formula & system & theory & average distance between the defect C atom and 3 neighboring B atoms [Å] \\
\hline
cubic boron nitride & C atom occupying a N lattice site paired with a Mg atom occupying a B lattice site, charge -1, C3v symmetry & RPBE at r2SCAN's lattice & 1.529 \\